## tetragonal Ru₂Ca₂BaO₇(110) surface [P4₂/mnm]
r²SCAN+rVV10 results
surface energy: 1.27 J/m²

## monoclinic Zr₁₁Lu₁₂PO₄₁N(100) surface [Cm]
r2SCAN meta-GGA results
remark: perhaps lowered by a distortion
surface energy: 1.45 J/m²

## tetragonal InW₁₇As₂ [P4/mmm]
r2SCAN meta-GGA results
calculated E_gap: 0.00 eV

## rhombohedral AlBe₂AgO₄ [R-3m]
HSE06 hybrid DFT results
calculated lowest direct bandgap: 4.00 eV
calculated SOC-corrected band gap: 3.47 eV
theoretical density: 5.10 g/cm3
E_compound − E_competing phases: 24 meV/atom

## orthorhombic Al₂TeO₆ [Pnma]
DD-r²SCANH with spin-orbit coupling results
Eg^dir − Eg (DD-r2SCANH): 0.00 eV

## cubic Ga₃Sc₂Lu₃O₁₂ [Ia-3d]
r2SCAN meta-GGA results
bulk modulus: 170 GPa

## SnSi9 [P-1]
the study of doping limits (r²SCAN+rVV10, against HSE06's band edges) results
n-type doping limit (E_CBM − EF): -0.93 eV
p-type pinning energy relative to the VBM: -1.33 eV

## TaNb2AuC2S [R3m]
r2SCAN meta-GGA results
formation energy from the elements: -0.71 eV/atom

## rhombohedral In₃HgGe₃SbO₁₄ [R-3m]
HSE06 hybrid DFT results
calculated E_gap: 2.14 eV

## cubic caesium auride [Pm-3m], face: (1 1 1)
r²SCAN+rVV10 results
surface energy γ of the (111) face with its energetically favored termination: 0.24 J/m²

## monoclinic Al₃Ga₃Au₄Ag₂O₁₂ [C2/m], spin-unpolarized
HSE06 hybrid DFT results
calculated E_gap: 1.83 eV

## GaAl2N3 [I-4m2]
r2SCAN meta-GGA results
theoretical density: 4.27 g/cm3
E_compound − E_competing phases: 20 meV/atom
cohesive energy (E_coh): 5.35 eV/atom

## monoclinic BiP₉ [P2₁/m]
the study of doping limits (r²SCAN+rVV10, against HSE06's band edges) results
n-type doping limit (E_CBM − EF): 0.10 eV

## orthorhombic TaAg₂KS₄ [Ama2]
HSE06 hybrid DFT results
calculated E_gap: 3.08 eV

## monoclinic Bi₁₇CmSb₆Se₃₆ [Pm]
r²SCAN+rVV10 results
remark: the magnetic order is undecided
maximum atomic magnetic moment μ_max: 6.74 μB
magnetic polarization J: 0.05 T
energy change from FM to the most stable non-FM ordering: 0.0 meV per magnetic atom

## cubic BiCs₃Se₃ [P2₁3]
an optimally tuned hybrid (PBE-based) results
tuned percentage of short-range HF exchange: 33.2 %
mean-square spread of the Wannier orbital chosen for optimal tuning: 4.39 Å²